Computed values

β-phase Si$_3$N$_4$(0001) with surface group densities of 6.0 nm⁻² (NH$_2$) and 6.0 nm⁻² (NH), reaction N-H* + MoCl5 → N-MoCl4* + HCl (first ligand exchange), 1.50 nm² simulation cell / HSE06-D3(BJ)//r2SCAN+rVV10 with a ωB97M-V cluster correction (remark: not checked against measurements; includes a rearrangement after desorption; other bonds change too) / desorption energy of the gaseous product: -1.06 eV
clean (001) facet of m-ZrO$_2$, etch step *Zr + *OH + HF(g) → *Zr-F + H2O(g) (HF turning OH into H2O; once the site has reacted with 1 HF), in-plane supercell area: 1.07 nm2 / ωB97M-V//r2SCAN+rVV10 (remark: not checked against measurements; a better way to the gas may need less; the surface is metastable, as it has a lower form) / desorption energy of the gaseous product: 1.81 eV
hydroxylated monoclinic HfO2(001), with 7.6 bridging OH per nm², reaction O-H* + ZrCp(NMe2)3 → O-Zr(C5H5)(NMe2)2* + HNMe2 (first ligand exchange), 1.06 nm² cell / ωB97M-V//r2SCAN+rVV10 (remark: not checked against measurements; includes a rearrangement after desorption) / desorption energy of the gaseous product: -0.39 eV
α-cristobalite SiO2(101) with 4.9 single silanols per nm², etch step (*O)3Si(OCH3) + HF(g) + H2O(g) → (*O)2SiF(OCH3) + *OH + H2O(g) (HF breaking the Si-O back bond, with H2O as the proton's relay), 1.63 nm² cell / r2SCAN+rVV10 (remark: not checked against measurements; a better way to the gas may need less; the product is barely a minimum) / desorption energy of the gaseous product: 0.59 eV
Si(111), with one H on each top Si atom, etch step (*Si)SiI3 + I(g) → *Si• + SiI4(g) (I• breaking the last Si-Si back bond), 1.15 nm² cell / HSE06-D3(BJ)//r2SCAN+rVV10 (remark: not checked against measurements; its electronic state is in doubt) / desorption energy of the gaseous product: 0.79 eV
Cl:Si(001)-2×1, reaction AsH3(g) + Cl* → AsH2* + HCl(g) (exchange with a surface group; the two bonds swap partners) at a surface Ge atom next to Si, computational cell spanning 2.36 nm^2 / HSE06-D3(BJ)//r2SCAN+rVV10 with a CCSD(T) cluster correction (remark: not checked against measurements; includes a rearrangement after desorption) / desorption energy of the gaseous product: -0.19 eV
F-covered Mo(110) (3.6 F atoms per nm² on the terrace), etch step *MoO2F + *F → MoO2F2(g) (the Mo is an adatom, and takes F from the terrace), in-plane supercell area: 1.12 nm2 / r2SCAN+rVV10 (remark: not checked against measurements) / desorption energy of the gaseous product: 4.37 eV / desorption energy of the gaseous product (from its lowest adsorbed form found): 4.56 eV
H-terminated Ge(100)-(2×1) (one H per dimer atom), etch step (*Ge)GeF3 + HCl(g) → *GeH + GeClF3(g) (HCl breaking the last Ge-Ge back bond; once the site has reacted with 2 HF), lateral cell size: 1.28 nm² / rev-vdW-DF2//r2SCAN+rVV10 (remark: not checked against measurements; a better way to the gas may need less; may include the relief of strain in an etched pit; other bonds change too) / desorption energy of the gaseous product: 0.37 eV